compound	functional	remark	minimum bond length from adsorbed-species titanium to surface nitrogen [Å]	shortest bond from adsorbate Ti to surface Ti [Å]	minimum bond length from adsorbed-species chlorine to surface titanium [Å]	minimum bond length from adsorbed-species nitrogen to surface titanium [Å]	longest intra-adsorbate Ti-Cl bond length [Å]	intramolecular Cl–H bond length of the adsorbed species [Å]
Ti(HCl)(NH)Cl2 adsorbed on N/Ti-terminated TiN(100)	rev-vdW-DF2	some starts fell apart, so it may be short-lived	1.97	2.78	2.60	2.05	2.83	1.39